First-principles data

crystal & space group & case & functional & remark & average DOS within approximately ±0.2 eV of the Fermi level [states/eV per atom] \\
\hline
Ga3AlN3As & P3m1 & - & PBE & doubtful & 0.164 \\
Ti4CoAlN2 & P-6m2 & under 1.5 GPa & LDA & - & 0.734 \\